First-principles data

Compound & Symmetry & Theory & Result \\
\hline
Fe2NiIr & I4/mmm & r²SCAN & avg. Bader charge (Fe) 0.60 e; avg. Bader charge (Ni) -0.13 e; avg. Bader charge (Ir) -1.07 e \\
Cu2MgSiSeS3 & Cm, #8 & r²SCAN & density of states effective mass for electrons 0.26 m₀; effective DOS N_c (T = 300 K) 3.4e+18 cm^-3; energy separation to the next conduction band 0.29 eV; hole effective mass m_h* 1.2 m₀; hole DOS mass m_dh 1.9 m₀; N_V (300 K) 6.8e+19 cm^-3 \\
K5CuPoO2 & P4/mmm, #123 & r2SCAN+rVV10 & ΔE_f -1.19 eV/atom \\
calcium cobalt niobium oxide (Ca3CoNb2O9) & P2_1/c, #14 & r2SCAN+U & ΔE_f -3.06 eV/atom \\